At the r²SCAN level, GaMg₄Zn (I422, #97) shows a formation energy of -0.1 eV atom⁻¹.
According to r²SCAN, BaBiAsB2O7 (R3) has a hole effective mass (harmonic mean over directions) of 2.213 mₑ and a highest Gamma-point phonon wavenumber of the calculated cell of 1109 1/cm.
At the SevenNet-0+D3(BJ) (machine-learned potential) level, CsNO₂ (C2, #5) (remark: without LO-TO splitting) shows a highest-frequency Γ mode without LO–TO splitting of 1288 1/cm.
According to SCAN, MoSe2 (P42/mnm) has an atomic volume of 21 Å^3/atom.
According to GGA-PBEsol, AlGaIn₂Sb₄ (P3m1, #156) has an atomic volume of 32 Å^3/atom.
According to GGA-PBEsol, NbO₁₀P₂Sb (P4mm, #99) (-0.8% biaxial strain in the (001) plane) (remark: without LO-TO splitting) has a highest-frequency Γ mode without LO–TO splitting of 1170 1/cm.
At the DFT-LDA level, Cl₆Ge₂RbTl (R3, #146) shows an atomic volume of 26 Å^3/atom.
At the mBEEF level, HgIn₄SSb₄ (R3m, #160) (remark: doubtful: the cell isn't fully relaxed) shows a formation energy of -0.2 eV atom⁻¹.
At the r²SCAN level, Mg₅Se₃Te₂ (Imm2, #44) shows a lowest optical phonon frequency at Γ (imaginary shown as negative) of 45.34 1/cm.
According to r²SCAN+D4, F₄Rb₂S₂Te (C2/m, #12) has a CBM effective mass of 1.19 mₑ.
According to r²SCAN, C₃N₆Y₂ (C2/m, #12) (+2.4% biaxial strain in the (001) plane, other dimensions held) has a lowest optical phonon frequency at Γ (imaginary shown as negative) of 104.5 1/cm, an average high-frequency dielectric constant of 4.116 and a n∞ (orientational average) of 2.029.
At the RPA@r²SCAN level, rhombohedral AlLaO₃ shows a formation energy of -3.6 eV atom⁻¹. Measurements on AlLaO3 (R-3c) find a formation enthalpy of -1801.6 kJ/mol (perovskite, 298 K).